{"formula": "an O vacancy with added H near the interface of amorphous La2O3 on amorphous SiO2", "case": "0.3 Å into the amorphous SiO2 from interface 1", "xc": "TASK", "remark": "one site in one model; includes a wider rearrangement of the stack; its depth differs with its charge; the same calculation in HSE06 missed its lab check", "transition level above valence band of amorphous La2O3 (+1/-1) [eV]": 3.90}